Calculated properties

Within r2SCAN with HSE06's shift, amorphous Al62B32Mg6 oxide (remark: a learned potential made the glass) is found to have a calculated optical band gap Eg from the Tauc plot of 6.08 eV and an index of refraction at 633 nm of 1.620.
amorphous Hf58Al42 oxynitride with 50% N was studied in r2SCAN with HSE06's shift (remark: a learned potential made the glass), where its calculated optical band gap Eg from the Tauc plot equals 3.61 eV and its index of refraction at 633 nm equals 2.271.
amorphous Al45Hf37Si18 oxide was studied in r2SCAN with HSE06's shift (remark: a learned potential made the glass), where its calculated optical band gap Eg from the Tauc plot equals 5.89 eV and its index of refraction at 633 nm equals 1.818.
Within r2SCAN with HSE06's shift, amorphous Sb29Ge6Te45Se20 (remark: a learned potential made the glass; this method failed a lab check: Tauc gap, between like materials) is found to have a calculated optical band gap Eg from the Tauc plot of 0.776 eV.